Computed values

Q: What does HISS give for a neutral niobium monovacancy (VNb) in a sheet of InNbO3 (30-site supercell) (remark: doubtful)?
A: The ionization potential is 6.5 eV.

Task: estimate the DFT (LDA) result for the (110) surface plane of Cd2OS (I-42d, No. 122) (3.9 Å thick film).
Answer: ionization potential 6.0 eV

Q: What does TASK give for a hafnium-for-zirconium substitution (HfZr) in a sheet of ZrSe2I2 (x_Hf = 25%)?
A: The ionization potential is 6.1 eV.

Task: estimate the vdW-DF2 result for the (010) surface of MgCd5Te6 (Cm) (6.9 Å film).
Answer: ionization potential 5.7 eV

Q: What does DFT (LDA) give for the (100) surface plane of ordered Ga0.6Al0.4P (C2, No. 5) (4.3 Å thick film)?
A: The ionization potential is 5.1 eV.

Task: estimate the DFT-r2SCAN result for the (100) surface plane of NbAsO5 (P4/n, No. 85) (9.9 Å thick film).
Answer: ionization potential 8.0 eV

Q: What does HSEsol give for a slab cut parallel to the (001) plane of NaSbS2 (thickness ≈ 11 Å, Tl substituted for the outermost Na)?
A: The ionization potential is 4.5 eV.

Task: estimate the DFT-PBEsol result for the (11-20) surface plane of rhombohedral KO3I (6.2 Å thick film).
Answer: ionization potential 6.2 eV

Q: What does DFT-HSE06 give for the (001) surface plane of Mg4VO5 (I4/m, No. 87) (4.2 Å thick film) (remark: not the ground state)?
A: The ionization potential is 3.0 eV.

Q: What does HSEsol give for a slab cut parallel to the (11-20) plane of NaAcTe2 (≈9-Å-thick layer, film plane {110} in the underlying cubic frame)?
A: The ionization potential is 4.9 eV.

Task: estimate the r2SCAN+D3(BJ) result for a two-dimensional crystal of Sn2TeS6 (P-31m, No. 162) (1-layer-thick film).
Answer: ionization potential 6.3 eV

Task: estimate the vdW-DF3-opt2 result for the (100) surface plane of KBa2BiO5 (Immm, No. 71) (8.6 Å thick film).
Answer: ionization potential 4.3 eV

Task: estimate the DFT-PBEsol result for the (100) surface plane of MgSeO4 (I-4, No. 82) (5.4 Å thick film).
Answer: ionization potential 8.2 eV

Task: estimate the DFT-HSE06 result for a neutral O vacancy (next to 2 Pt and 1 Sn) in a sheet of SnPtO4 (36-atom cell) (remark: doubtful).
Answer: ionization potential 7.9 eV

Task: estimate the DFT-HSE06 result for a slab cut parallel to the (100) plane of Tl2HSBr (~12 Å thick, indexed on the ordered crystal's axes, outermost Tl replaced by K).
Answer: ionization potential 5.1 eV

Task: estimate the r2SCAN+D3(BJ)-ATM result for a two-dimensional crystal of Ca2HgBr6 (C2/m, No. 12) (3L).
Answer: ionization potential 7.5 eV

Q: What does DFT-r2SCAN give for the (100) surface plane of ScBiO3 (P21/c, No. 14) (13.0 Å thick film)?
A: The ionization potential is 6.0 eV.

Q: What does DFT-r2SCAN give for the (100) surface plane of ordered Si0.5Ge0.5 (Fmmm, No. 69) (13.7 Å thick hydrogen-passivated film)?
A: The ionization potential is 4.5 eV.

Q: What does TASK give for the (100) surface plane of AcHO2 (P21/m, No. 11) (8.7 Å thick film)?
A: The ionization potential is 4.3 eV.

Q: What does DFT-HSE06 give for the (100) surface plane of Rb2PtTe2 (Immm, No. 71) (4.0 Å thick film)?
A: The ionization potential is 4.1 eV.

Task: estimate the DFT-HSE06 result for the (001) surface plane of NaO2Cl (C2/c, No. 15) (11.4 Å thick film).
Answer: ionization potential 5.8 eV

Task: estimate the DFT-r2SCAN result for the (010) surface plane of PbSn5Se6 (C2/m, No. 12) (12.7 Å thick film).
Answer: ionization potential 4.8 eV

Task: estimate the HLE16 result for an oxygen-for-fluorine substitution (OF) (site 2 of 6) in a sheet of ZnBi2F12 (x_O = 8.33%) (remark: doubtful).
Answer: ionization potential 11.9 eV

Q: What does DFT-r2SCAN give for the (100) surface plane of CdGe2O5 (P-1, No. 2) (9.7 Å thick film)?
A: The ionization potential is 7.1 eV.